Computed values

CuAgCdSiSe₂Te₂ [Ama2, #40] | B1WC (remark: doubtful: it includes the strain energy of another functional's geometry) | relative energy vs. C2 ordering: 7.597 meV/atom
TaRh₂Al₅ [I4/mmm, #139] | AM05 | density of states within about 0.2 eV of the Fermi energy: 0.175 states/eV per atom
Mg₃Cu₂Cd₂P₄ [P3̄m1, #164] | PET-OMat-S (machine-learned potential) | lowest q = 0 optical phonon frequency ν_opt (minus sign if imaginary): 43.92 cm^-1
K₂ZnSnSe₄ [I4̄2m, #121] | MS-PBEl | volume: 29.4 Å^3/atom
SnSi₂ [P6/mmm, #191] | PET-MAD-S 1.6 (machine-learned potential) (remark: doubtful: it relaxed to a cell whose proportions differ from the given one's by over 8%) | volume: 20.4 Å^3/atom
YB₂C [Pmma, #51], lattice parameters set to UB₂C values | mBEEF | density of states within about 0.2 eV of the Fermi energy: 0.227 states/eV per atom
SnSiN2 [Ima2], at 20 GPa | DFT-PBEsol | volume: 11.2 Å^3/atom
C₄H₄TlI₃N₂ [P1̄, #2], uniaxial strain ∥ [010]: +0.75% | r²SCAN+D3(BJ) | calculated band gap: 2.16 eV
ZrGeO4 [I41/a], -0.5% biaxial strain in the (001) plane | DFT (LDA) | calculated band gap: 3.81 eV
FeCoPt₄ [P2₁/m, #11] | DFT (r2SCAN) | mass density: 17.30 g cm⁻³ | mean nearest-neighbor separation: 2.654 Å | a: 4.727 Å | cell parameter along the b axis: 5.445 Å | lattice parameter c: 6.675 Å | β (conventional cell): 90.88 degrees
La₂Zn₂SiGe [P6̄m2, #187] | mBEEF | density of states within about 0.2 eV of the Fermi energy: 0.629 states/eV per atom
C₁₀H₈ClNO₂S [P1̄, #2] | rVV10 (remark: doubtful) | reciprocal of the direction-averaged inverse hole effective mass: 5.212 m0
CsSrCaO₆Br [R3, #146], lattice parameters set to CsSrCaO₆I values | DFT (LDA) | calculated band gap: 1.26 eV
Co₃N [P6₃22, #182], (101̄0) plane strained biaxially by +1.6%, remaining dimensions unchanged | DFT (r2SCAN) | magnetic moment per atom: 0.95 μB/atom
ZrS [P4/nmm, #129] | MS0 | density of states within about 0.2 eV of the Fermi energy: 0.628 states/eV per atom | average band velocity magnitude at EF: 5.000 10⁵ m/s
Cu4Hg2SiGeS4Se4 [P1], -1.6% biaxial strain in the (010) plane | DFT-PBEsol | E(ε) − E(0): 4.566 meV/atom | mean in-plane normal stress in the tension-positive convention: -2.126 GPa
MgZnO2 [Cm] | DFT (r2SCAN) | mass density: 4.272 g cm⁻³ | mean nearest-neighbor separation: 1.971 Å
PtIn₇ [Fm3̄m, #225] | DFT (r2SCAN) | E_form: 0.02 eV per atom
Sc₂Ge₂S₇ [C2/m, #12] | HLE16 (remark: doubtful) | ε∞ (isotropic average): 7.737 | long-wavelength index of refraction (isotropic average): 2.782
Ag₃AlGa₂S₆ [P31c, #159] | hybrid DFT (HSE06) | strong-absorption onset (α = 10 μm⁻¹): 3.123 eV | reflectivity at 589 nm: 23.20 % | index of refraction at 589 nm: 2.858 | imaginary part of the refractive index at 589 nm: 0.000 | index of refraction at 193 nm: 2.552 | imaginary part of the refractive index at 193 nm: 1.677
Au2CuSn4 [C2/m], at 1 GPa | DFT-PBEsol | density of states within about 0.2 eV of the Fermi energy: 0.326 states/eV per atom
GaBN2 [R3m] | PET-OMat-S (machine-learned potential) | B0: 228 GPa
Bi2Ga2Te3S3 [Pm] | HSE06+D3 | mass density: 6.400 g cm⁻³ | mean nearest-neighbor separation: 2.634 Å | a: 6.969 Å | cell parameter along the b axis: 3.905 Å | lattice parameter c: 9.989 Å | β (conventional cell): 98.44 degrees
Hf₆C [P3̄1m, #162] | hybrid DFT (HSE06) (remark: without LO-TO splitting) | highest phonon wavenumber at q = 0 (without LO–TO splitting): 565 cm^-1